bulk GaN (P63mc) in which oxygen occupies 2.78% of the nitrogen positions (impurity density 1.2×10²¹ cm⁻³), regularly spaced neutral dopants, constrained to the pristine r2SCAN cell, no SO coupling | TASK on r2SCAN geometries (remark: the same calculation in HSE06 missed its lab check) | computed change in the band gap on doping (between the host-like band edges) -0.151 eV
NH<sub>3</sub> + Si(OH)<sub>2</sub>(GeH<sub>3</sub>)<sub>2</sub> → Si(OH)<sub>2</sub>(NH<sub>2</sub>)(GeH<sub>3</sub>) + GeH<sub>4</sub> (in water), in pure water, 1 M undissociated molecules, continuum solvation only | ωB97M-V/C-PCM//B3LYP-D4 (remark: checked against only a few measurements) | Gibbs energy of reaction at 25 °C -62.5 kJ/mol
Hf adatom on a freestanding 2H-MoS<sub>2</sub> monolayer | HSE06 hybrid DFT (remark: the same atoms are lower as another defect; not checked against measurements) | binding energy of the free neutral atom to the sheet (positive if bound) 2.38 eV
amorphous HfO<sub>2</sub> with 6.7 OH/nm², reaction Hf(NMe2)4 → HfC8H24N4(H)* (in which the surface's O-H bond parts, with what it took from the surface in brackets; Hf(NMe2)4 = tetrakis(dimethylamido)hafnium) at a full inhibitor layer of trimethoxy(phenyl)silane (bound by SiPh(OMe)3 + H* → SiC8H11O2* + CH4O; 2.5 per nm²), less one molecule per cell,, 1.19 nm² surface unit cell, gas-phase pressure of 10 Pa | transition-state theory on r2SCAN+rVV10 (remark: not checked against measurements; a product has no bond to the surface, and might desorb; one patch of a glass that a learned potential made; the product can fall back, so it assumes a further step that takes 1 s; the reference layer relaxed to a lower form; with estimated vibrations) | log10 of the net rate per site in s⁻¹, ignoring competing reactions (150 °C) -16.0 | log10 of the net rate per site in s⁻¹, ignoring competing reactions (250 °C) -17.0 | log10 of the net rate per site in s⁻¹, ignoring competing reactions (350 °C) -17.6
bare Ru(0001), reaction [C5H7N2]* + Ru(tmm)(CO)3 → [C5H7N2]Ru(tmm)(CO)2* + CO (Ru(tmm)(CO)3 = tricarbonyl(trimethylenemethane)ruthenium) at a full inhibitor layer of 1,3-dimethylimidazol-2-ylidene (bound by IMe → C5H7N2* + ½ H2; 3.8 per nm²), less one molecule per cell,, 1.57 nm² cell | r2SCAN+rVV10 (remark: not checked against measurements; the top may be a constrained point on the way into the layer) | transition-state energy (relative to the separated reactants) 0.69 eV
Al(110) slab, initially bare, with N surface coverage of 4.4 atoms per square nanometre, reaction N(g) → N(surface), 0.90 nm² slab cell | r2SCAN+rVV10 (remark: this method missed its lab check; a rebuilt layer, which a real surface needn't reach) | mean reaction energy (from zero up to this coverage) -6.54 eV
bare (100) face of TiN, reaction RuO4 → RuO3* + O* at a full inhibitor layer of trimethoxy(phenyl)silane (bound by SiPh(OMe)3 → SiC8H11O2* + CH3O*; 1.1 per nm²), less one molecule per cell,, 1.78 nm² surface unit cell, gas-phase pressure of 10 Pa | transition-state theory on optB88-vdW//r2SCAN+rVV10 (remark: not checked against measurements; an unconfirmed saddle; other bonds change too; with estimated vibrations) | log10 of the reverse rate constant in s⁻¹ (250 °C) -4.5 | log10 of the reaction probability per collision (250 °C) 0.0
the reaction HCOOH* → COOH* + H* on Mo(111) | RPBE//rev-vdW-DF2 | activation barrier from the adsorbed reactant 0.40 eV | energy of the transition state relative to the gas-phase reactant -0.50 eV
amorphous SiOCN with 11 at.% H (Si<sub>40</sub>O<sub>40</sub>N<sub>18</sub>C<sub>10</sub>H<sub>14</sub> model), reaction Si-O + H2 → Si-H + H-O of one molecule with one Si-O bond, scission of a representative 1.62 Å bond, with 3 O and 1 N around the attacked silicon and 2 Si subtending 120° at the leaving oxygen | rev-vdW-DF2 on r2SCAN+rVV10 geometries (remark: not checked against measurements; the glass is a bond-switching model) | energy of the molecule beside the bond before it reacts (relative to the free gas and the empty glass) -0.10 eV
aqueous [CoF<sub>4</sub>(OH)(H<sub>2</sub>O)]²⁻ ion, octahedral, spin multiplicity 1 | B3LYP-D4/C-PCM with 12 explicit outer waters | mean bond length from Co to F 1.878 Å | mean bond length from Co to hydroxide 1.865 Å | mean bond length from Co to water 1.979 Å | number of hydrogen bonds donated to the outer waters 2 | number of hydrogen bonds accepted from the outer waters 10
o-Hf<sub>0.5</sub>Zr<sub>0.5</sub>O<sub>2</sub>(100) on a-SiO<sub>2</sub>, O atom (bonded to 2 Zr at 2.06 to 2.23 Å and 2 Hf at 2.26 to 2.35 Å; 2.2 Å from the defect's centre; 2.4 Å into the orthorhombic Hf0.5Zr0.5O2 from the interface) at an O vacancy (charge +1; spin moment 1 μB; 3.0 Å into the orthorhombic Hf0.5Zr0.5O2 from the interface) in a stack | PBEsol ΔSCF on HSE06 geometries (remark: atoms' shifts narrowly missed their lab check; one small model of the interface; the alloy is an ordered stand-in) | initial-state part of the O 1s shift (relative to the mean line inside the orthorhombic Hf0.5Zr0.5O2 without the defect) 0.43 eV | final-state (screening) part of the O 1s shift (relative to the mean line inside the orthorhombic Hf0.5Zr0.5O2 without the defect) -0.06 eV
NiO (100) surface, no adsorbates, etch step *OH + *OH → *O + H2O(g) (H2O forming from OH and a neighbouring OH; once the site has reacted with 2 HCl), 1.38 nm² slab cell | r2SCAN+rVV10 (remark: not checked against measurements; no Hubbard U; the initial surface may have a lower form) | reaction energy (to the separated products) 1.23 eV | reaction energy (to the adsorbed products, before desorption) 1.19 eV
V_O near the interface of an amorphous Al<sub>2</sub>O<sub>3</sub> layer on bixbyite In<sub>2</sub>O<sub>3</sub>(001), 0.0 Å into the bixbyite In2O3 from interface 1, at a site bonded to 1 Al + 2 In | HISS (remark: one site in one model; shallow levels aren't counted) | stable charge with the Fermi level at the VBM of bixbyite In2O3 2 e | stable charge with the Fermi level at the CBM of bixbyite In2O3 0.00 e
the reaction Ni(tmeda)Cl2* + Si* → Ni(tmeda)Cl* + SiCl* on Ni-terminated δ-Ni2Si(100) (axes b < a < c), tmeda: tetramethylethylenediamine | RPBE//rev-vdW-DF2 (remark: the surface itself rearranges) | activation barrier from the separately adsorbed reactants 1.03 eV
B3-type Al<sub>0.83</sub>Sc<sub>0.17</sub>N with In at 2.08% cation-site occupancy, σ = 0, single SQS configuration, Al<sub>39</sub>Sc<sub>8</sub>InN<sub>48</sub> | DFT (PBEsol) (remark: not checked against measurements) | energy relative to the wurtzite phase 65.3 meV per formula unit
D022 HfGa3 [I4/mmm] | PBEsol + Boltzmann transport with electron-phonon scattering (remark: the same calculation in r2SCAN missed its lab check on Hall coefficients for a constant mean free path; the functionals disagree on the Hall coefficient's sign) | ordinary weak-field Hall coefficient at 295 K (negative if electron-like) (field along a) -0.270 ×10⁻¹⁰ m³/C | ordinary weak-field Hall coefficient at 295 K (negative if electron-like) (field along c) 0.965 ×10⁻¹⁰ m³/C | ordinary weak-field Hall coefficient at 295 K (negative if electron-like) (averaged over directions) 0.142 ×10⁻¹⁰ m³/C | phonon-limited Hall mobility at 295 K (from the means over directions) 1.3 cm²/(V s)